Crystal  Symmetry  Method  Volume-specific absorption cross-section σ_abs/V of a small sphere in H₂O (400–700 nm) [μm²/μm³]  Volume-specific absorption cross-section σ_abs/V of a small sphere in H₂O (700–1350 nm) [μm²/μm³]
BaAg6Sn6  Immm, #71  r2SCAN  13  3.7
Y3Ni8Ga  R3m, #160  r2SCAN  16  4.5
Ca3Ga2Ge3  Cmcm, #63  r2SCAN  12  6.9
Ba2Zn3Ga5  P-4m2, #115  r2SCAN  14  5.9